Crystal & Space group & Case & Functional & Summed spin population Σρ(C) [electrons] & Summed spin population Σρ(Rh) [electrons] & Summed spin population Σρ(Si) [electrons] \\
\hline
3C-SiC & F-43m, No. 216 & rhodium incorporated on the silicon sublattice (Rh_Si), 3C host, spin-1/2 center in the 0 charge state, symmetry close to C_3v & DD-PBE0 on HSE06 geometries & 0.42 & 0.29 & 0.29 \\